[DFT-r2SCAN] C_Si near the interface of SiO2 with the polar (0001) and (000-1) faces of 4H-SiC, in 4H-SiC at a depth of 3.8 Å from its C-face (000-1) interface with SiO2 (no. 2), 4 C in the site's first shell (remark: one site in one model; one charge is only metastable; its depth differs with its charge; the same calculation in HSE06 missed its lab check): +1/0 trap level above the valence band edge of 4H-SiC = -0.47 eV